Compound  Case  Method  Remark  Mo 3d5/2 binding energy (referenced to the Fermi level, calibrated to one measured line) [eV]  XPS chemical shift of Mo 3d5/2 from the substrate component [eV]  Mo 3d5/2 BE shift from the substrate line (initial-state part only) [eV]  Final-state component of the Mo 3d5/2 CLS (referenced to the substrate line) [eV]
O(2×1)/Mo(110) with threefold-hollow adsorption at θ_O = 0.5  surface Mo atom (bonded to 2 O and 10 Mo, and to N of the adsorbate; 1.0 Å below the adsorbate-free surface's top heavy atom) beside intact adsorbed HfCp(NMe2)3, surface coverage 0.89 nm⁻²  r²SCAN ΔSCF on r²SCAN+rVV10 geometries  its lab check passed, but had no case like this; at best metastable, as a reacted form is lower  228.39  0.49  0.53  -0.04